We ran r2SCAN meta-GGA on intermetallic Al3Sc [Pm-3m, No. 221] (L12 phase, uniaxially compressed along [111] with the remaining stresses relaxed to zero) and found that its E (small strain) is 200 GPa.
When B at a vacancy trap on the Si sublattice of Ti5Si3 (titanium silicide) [P6_3/mcm, No. 193] (B with 9 Ti neighbors, incl. vacancy formation, μ_B from α-B, μ_Si from elemental Si) is calculated with r2SCAN meta-GGA (remark: not checked against measurements), the dissolution energy neglecting zero-point vibrations is 1.23 eV.
We ran PBEsol ΔSCF on r2SCAN geometries on the complex formed by Ag at the Zn position and F at the O position in wurtzite OZn (charge 0, atom: Ag with 3 O at 2.23 Å and 1 F at 2.55 Å, part of the defect) (remark: such values missed their lab check, which had only other elements) and found that its Ag 3d core-level binding energy shift relative to substitutional Ag on the Zn site in charge state -1 is 0.77 eV.
When Sn on Si's site next to a vacancy of Si in alpha-quartz SiO2 [P3221] (net spin 0 μB at charge 0 and 1 μB at charge -1) is calculated with r2SCAN meta-GGA (remark: the same atoms are lower as another defect; this method missed its lab check), the (-1/0) level relative to the valence band maximum is 1.98 eV and the (-1/0) level's depth below the conduction band minimum is 4.63 eV.